interstitial O near SiO₂-covered polar faces of Al₀.₂₅Ga₀.₇₅N (0.5 Å into the amorphous SiO2 from interface 2, the N face, (000-1), of Al0.25Ga0.75N against SiO2, bonded to 1 Ga + 1 Si at charge +2, bonded to 1 Ga + 1 Si at charge -2) was studied in HSE06 (remark: one site in one model; the defect moves or rebonds away from this site; this method missed its lab check), where its vertical charge transition level above the Al₀.₂₅Ga₀.₇₅N VBM (charge +1 → 0) equals 2.20 eV, its relaxation energy after the vertical transition from charge +1 to 0 equals 1.23 eV, its vertical charge transition level above the Al₀.₂₅Ga₀.₇₅N VBM (charge 0 → +1) equals 0.06 eV, its relaxation energy after the vertical transition from charge 0 to +1 equals 0.91 eV and its mass-weighted atomic displacement on charge capture or emission, ΔQ (+1/0) equals 3.3 amu^½ Å.